crystal & space group & functional & result \\
\hline
tetragonal Ta2NbRu & #123 & r2SCAN & interband ε2 (3 eV) 19; interband ε2 (5 eV) 17 \\
tetragonal Y5Cu2Zn & #140 & r2SCAN & nearest neighbours (Cu–Cu) 2.78 Å; nearest neighbours (Y–Cu) 2.90 Å; nearest neighbours (Y–Zn) 3.19 Å \\
orthorhombic YCuAl3 & #62 & r2SCAN & plasma frequency 3.58 eV; rms Fermi velocity 5.79 ×10⁵ m/s; resistivity times mean free path 23.1 ×10⁻¹⁶ Ω m²; lowest plasma frequency 2.47 eV; highest plasma frequency 4.78 eV; resistivity times mean free path along best axis 13.5 ×10⁻¹⁶ Ω m² \\
Ag14InSb & Amm2 & r2SCAN & volume 18.2 Å³ per atom \\
BaReF8 & P4/nmm & r2SCAN shifted to the HSE06 gap & refractive index at long wavelengths 1.69; electronic permittivity 2.86; refractive index at 589 nm 1.71; birefringence at long wavelengths 0.039; birefringence at 589 nm 0.038; Abbe number 45 \\
monoclinic Mg8AuGa2 & #12 & r2SCAN & calculated band gap 0.00 eV \\
Ag2Zr(PO4)2 & P-3 & r2SCAN & nearest neighbours (P–O) 1.50 Å; nearest neighbours (Zr–O) 2.09 Å; nearest neighbours (Ag–O) 2.22 Å \\
orthorhombic Pd2As & #36 & r2SCAN & bulk modulus 126 GPa \\